{"compound": "reaction BH3* → BH2* + H* on Ir(111) precovered with 1.9 hfac per nm²", "system": "1.61 nm² cell, hfac: hexafluoroacetylacetonate", "method": "harmonic transition-state theory on optB88-vdW//rev-vdW-DF2", "remark": "the same calculation in rev-vdW-DF2 missed its lab check on clean surfaces' barriers; any barrier to entering the layer is left out; no saddle was found on the path", "log10 of the reaction probability per collision from the gas (300 °C, if the layer doesn't block it)": 0.0}
{"compound": "bond-breaking step CH3CH(CH3)OH* → CH3CH(CH2)OH* + H* on fluorine-precovered molybdenum (110), 10.7 F nm⁻²", "system": "1.12 nm² cell", "method": "harmonic transition-state theory on rev-vdW-DF2", "remark": "this method missed its lab check on clean surfaces' barriers; the layer has a lower arrangement that the search missed; the layer rearranges into a higher form than its reference, and a lower one may exist; any barrier to entering the layer is left out; may be too fast, as any rise to the separated fragments isn't counted", "log10 of the reaction probability per collision from the gas (300 °C, if the layer doesn't block it)": -2.6}
{"compound": "CH3CH2I* → C2H5* + I* step on the (0001) facet of Ru precovered with 1.3 DMPD per nm²", "system": "1.59 nm² cell, dmpd: 2,4-dimethylpentadienyl", "method": "harmonic transition-state theory on optB88-vdW//rev-vdW-DF2", "remark": "the same calculation in rev-vdW-DF2 missed its lab check on clean surfaces' barriers; any barrier to entering the layer is left out; further bonds break past the saddle", "log10 of the reaction probability per collision from the gas (300 °C, if the layer doesn't block it)": 0.0}
{"compound": "elementary step CH3CH2I* → CH2CH2I* + H* on PF3-covered Rh(111) with 3.0 preadsorbed PF3 per nm²", "system": "1.01 nm² cell", "method": "harmonic transition-state theory on RPBE//rev-vdW-DF2", "remark": "any barrier to entering the layer is left out; further bonds break past the saddle", "log10 of the reaction probability per collision from the gas (300 °C, if the layer doesn't block it)": -13.7}
{"compound": "elementary step Al(C2H5)3* → Al(C2H5)2* + C2H5* over the Al termination of RuAl(100) in the presence of preadsorbed fluorine (11.2 atoms/nm²)", "system": "1.07 nm² cell", "method": "harmonic transition-state theory on RPBE//rev-vdW-DF2", "remark": "the layer rearranges into a higher form than its reference, and a lower one may exist; any barrier to entering the layer is left out; may be too fast, as any rise to the separated fragments isn't counted", "log10 of the reaction probability per collision from the gas (300 °C, if the layer doesn't block it)": -6.3}
{"compound": "reaction CoCp(CO)2* → CoCp(CO)* + CO* on Co/Si-terminated CoSi(100) precovered with 20.5 Co per nm²", "system": "1.56 nm² cell", "method": "harmonic transition-state theory on rev-vdW-DF2", "remark": "this method missed its lab check on clean surfaces' barriers; no saddle was found on the path; may be too fast, as any rise to the separated fragments isn't counted", "log10 of the reaction probability per collision from the gas (300 °C)": 0.0}
{"compound": "the reaction SiH2Cl2* → SiH2Cl* + Cl* on Si-terminated NiSi2(111) precovered with 1.7 PF3 per nm²", "system": "1.15 nm² cell", "method": "harmonic transition-state theory on r²SCAN+rVV10//rev-vdW-DF2", "remark": "the same calculation in rev-vdW-DF2 missed its lab check on clean surfaces' barriers; any barrier to entering the layer is left out; only an estimate, as no saddle converged", "log10 of the reaction probability per collision from the gas (300 °C, if the layer doesn't block it)": -5.6}
{"compound": "SiH2I2(ads) → SiH2I(ads) + I(ads) on MoSi2(112) (tetragonal, Si termination, F precoverage 14.5 nm⁻²)", "system": "1.24 nm² cell", "method": "harmonic transition-state theory on r²SCAN+rVV10//rev-vdW-DF2", "remark": "the same calculation in rev-vdW-DF2 missed its lab check on clean surfaces' barriers; the layer has a lower arrangement that the search missed; the surface itself rearranges; the layer rearranges into a higher form than its reference, and a lower one may exist; may include a further rebuilding of the surface; only an estimate, as no saddle converged", "log10 of the reaction probability per collision from the gas (300 °C, if the layer doesn't block it)": -46.6}
{"compound": "the reaction TiBr4* → TiBr3* + Br* on Al-terminated Al3Ti(110) precovered with 17.1 H per nm²", "system": "1.4 nm² cell", "method": "harmonic transition-state theory on RPBE//rev-vdW-DF2", "remark": "the layer rearranges into a higher form than its reference, and a lower one may exist; the search may have missed a lower arrangement of the layer; any barrier to entering the layer is left out; may be too fast, as any rise to the separated fragments isn't counted", "log10 of the reaction probability per collision from the gas (300 °C, if the layer doesn't block it)": -9.0}
{"compound": "transfer of one hydrogen atom from AlH(CH3)2* to the surface, leaving Al(CH3)2*, on Br-modified Al3Sc(111) (Al/Sc-terminated, 8.6 preadsorbed Br/nm²)", "system": "1.16 nm² cell", "method": "harmonic transition-state theory on rev-vdW-DF2", "remark": "this method missed its lab check on clean surfaces' barriers; the saddle has no imaginary mode on a rigid slab; any barrier to entering the layer is left out", "log10 of the reaction probability per collision from the gas (300 °C, if the layer doesn't block it)": 0.0}
{"compound": "reaction Al(C2H5)3* → Al(C2H5)2* + C2H5* on Al-terminated γ-TiAl(110) precovered with 3.7 N(CH3)2 per nm²", "system": "1.37 nm² cell", "method": "harmonic transition-state theory on r²SCAN+rVV10//rev-vdW-DF2", "remark": "the same calculation in rev-vdW-DF2 missed its lab check on clean surfaces' barriers; the barrier may be far too high, as the path may not begin at the reactant's lowest pose; the layer rearranges into a higher form than its reference, and a lower one may exist; getting through the layer probably has a higher barrier; the slab's lower magnetic state isn't used; may be too fast, as any rise to the separated fragments isn't counted", "log10 of the reaction probability per collision from the gas (300 °C, if the layer doesn't block it)": -8.1}
{"compound": "SiH3N(CH3)2* → SiH2N(CH3)2* + H* on Si-terminated RhSi(011) (MnP type, b < a < c) with 10.1 F nm⁻² preadsorbed", "system": "1.58 nm² cell", "method": "harmonic transition-state theory on rev-vdW-DF2", "remark": "this method missed its lab check on clean surfaces' barriers; the layer has a lower arrangement that the search missed; the surface itself rearranges; counts from the reactant's rearranged layer; may include a further rebuilding of the surface; any barrier to entering the layer is left out; may be too fast, as any rise to the separated fragments isn't counted", "log10 of the reaction probability per collision from the gas (300 °C, if the layer doesn't block it)": 0.0}
{"compound": "H transfer to the surface (Si3H8* → SiH3SiHSiH3* + H*) on the Si-terminated NbSi2(10-12) slab with a preadsorbed Cl layer of 9.1 atoms nm⁻²", "system": "1.53 nm² cell", "method": "harmonic transition-state theory on RPBE//rev-vdW-DF2", "remark": "the layer has a lower arrangement that the search missed; the barrier may be too high, as the path starts above the reactants' lowest state; the surface itself rearranges; the layer rearranges into a higher form than its reference, and a lower one may exist; the search may have missed a lower arrangement of the layer; may include a further rebuilding of the surface", "log10 of the reaction probability per collision from the gas (300 °C, if the layer doesn't block it)": -32.0}
{"compound": "the reaction AlH(CH3)2* → Al(CH3)2* + H* on Al/Ni-terminated NiAl(110) precovered with 7.5 CH3 per nm²", "system": "0.94 nm² cell", "method": "harmonic transition-state theory on RPBE//rev-vdW-DF2", "remark": "the layer has a lower arrangement that the search missed; counts from the reactant's rearranged layer; the top may be too high, as its layer is in a higher form than the reactant's", "log10 of the reaction probability per collision from the gas (300 °C, if the layer doesn't block it)": -12.2}
{"compound": "the reaction Si3H8* → SiH3SiHSiH3* + H* on Si-terminated C54-TiSi2(111) precovered with 10.3 CH3 per nm²", "system": "1.36 nm² cell", "method": "harmonic transition-state theory on rev-vdW-DF2", "remark": "this method missed its lab check on clean surfaces' barriers; the layer has a lower arrangement that the search missed; the surface itself rearranges; the layer rearranges into a lower form than its reference; may include a further rebuilding of the surface; the barrier may be too low, as DFT didn't follow the whole path", "log10 of the reaction probability per collision from the gas (300 °C, if the layer doesn't block it)": -14.9}
{"compound": "reaction Ni(EtCp)2* → Ni(EtCp)* + (EtCp)* on Ni/Si-terminated NiSi(111) precovered with 2.6 H per nm²", "system": "1.54 nm² cell", "method": "harmonic transition-state theory on r²SCAN+rVV10//rev-vdW-DF2", "remark": "the same calculation in rev-vdW-DF2 missed its lab check on clean surfaces' barriers; any barrier to entering the layer is left out; DFT didn't follow the whole path; may be too fast, as any rise to the separated fragments isn't counted", "log10 of the reaction probability per collision from the gas (300 °C, if the layer doesn't block it)": -3.9}